Computed values

Within DD-r2SCANH, Al<sub>3</sub>InP<sub>3</sub>As in Amm2, orthorhombic is found to have a calculated band gap of 2.3 eV.
Within PET-MAD-S 1.6 (machine-learned potential), VNb<sub>7</sub> in I4/mmm, tetragonal is found to have a volume of 18 Å³/atom.
Within HSE06, Zn<sub>5</sub>HgS<sub>4</sub>Te<sub>2</sub> in R3, rhombohedral is found to have a volume of 24 Å³/atom.
W<sub>4</sub>S<sub>5</sub>Se<sub>3</sub> in P3m1, trigonal (at 0.5 GPa) was studied in HSE06+D3(BJ) (remark: without LO-TO splitting), where its highest zone-center phonon frequency equals 464 cm-1.
Within MACE-MPA-0 (machine-learned potential), yttrium hafnate (Y<sub>2</sub>Hf<sub>2</sub>O<sub>7</sub>) in C2/m, monoclinic is found to have a lowest optical phonon at the zone centre (negative if imaginary) of 68.67 cm⁻¹.
Within LC-ωPBE, Ba<sub>4</sub>Sb<sub>2</sub>O in I4mm, tetragonal is found to have a calculated smallest direct gap of 5.311 eV.
strontium hexafluorogermanate (SrGeF<sub>6</sub>) in Fm-3m, cubic was studied in HSE06+BSE, where its binding energy of the lowest direct exciton equals 3.216 eV, its energy of the lowest bright exciton equals 6.417 eV and its refractive index at 589 nm with excitons equals 1.418.
Within PBEsol, Cu<sub>2</sub>SrO<sub>2</sub> in I4<sub>1</sub>/amd, tetragonal is found to have a volume of 14 Å³/atom.
Within PBEsol+DMFT, Rh<sub>2</sub>Ta in P6<sub>3</sub>/mmc, hexagonal is found to have a largest lasting moment of a d shell in the paramagnet of 0.088 μB, a largest instantaneous moment of a d shell of 1.252 μB and a mass enhancement of the quasiparticles of 1.088.
IrPtZr<sub>2</sub>Si<sub>2</sub> in Pmn2<sub>1</sub>, orthorhombic was studied in r²SCAN, where its formation energy equals -1.2 eV/atom.
Within PET-MAD-S 1.6 (machine-learned potential), PdRb<sub>2</sub>AsP in P2<sub>1</sub>/m, monoclinic (+2.4% biaxial strain in the (001) plane) is found to have a volume of 30 Å³/atom.
ZrO2 in R-3m was studied in r2SCAN+D3(BJ), where its density equals 5.038 g/cm³, its mean distance to the nearest neighbour equals 2.112 Å, its lattice constant a equals 3.271 Å, its lattice constant c equals 39.45 Å and its mean distance from the O site to its 3 nearest neighbours equals 2.112 Å. In the lab, ZrO2 (monoclinic, P21/c) shows a density of 5.65 g/cm³.